Computed values

Nb21S8 in I4/m, No. 87; r²SCAN; magnetic moment: 0.00 Bohr magnetons per atom
ScAsTe in Pnma, No. 62; HSE06, with r2SCAN's spin-orbit correction; calculated cell absorber Eg: 0.48 eV
PbB2Se4 in P2_1/c, No. 14; HSE06+D3; calculated band gap Eg: 1.99 eV
SrCo4B4(310) slab in P4_2/n, No. 86; r²SCAN; surface energy σ: 1.56 J/m²
Tutton salt Cs2Cu(SO4)2·6H2O; r2SCAN+U+rVV10; ΔEf: -1.39 eV per atom
ErCu4Hg in F-43m; r²SCAN (remark: 4f moments left out); magnetic moment: 0.00 Bohr magnetons per atom
Na2HgGeSe4(110) slab in I-4, No. 82; r²SCAN; surface energy σ: 0.30 J/m²
CaPb7 in Fm-3m, No. 225; the RPA on formation and cohesion (on r2SCAN's orbitals); RPA atomization energy per atom: 2.97 eV per atom; compound formation energy from RPA total energies: -0.146 eV per atom
Ga4Sn3O12 in P-1; r2SCAN+rVV10; ΔEf: -1.95 eV per atom
Sm2Ru5Ga9 in I4/mmm; r²SCAN; tensile strain at maximum stress: 36 %; c-axis ideal tensile strength σ_ideal: 15.6 GPa
SrPt2B(20-21) slab in P6_222, No. 180; r²SCAN; surface energy σ: 1.12 J/m²
4H-BaMnO3 in P6_3/mmc, No. 194; r2SCAN+U; shear elastic modulus: 83 GPa; Young's modulus E: 206 GPa